TiWCoPtSi4 (space group #8) by DFT-r2SCAN (remark: doubtful: the cell and its end members may not have kept one structure) -> TiWPt2Si4–TiWCo2Si4 mixing energy (P2/m endmembers as reference) 18.63 meV atom⁻¹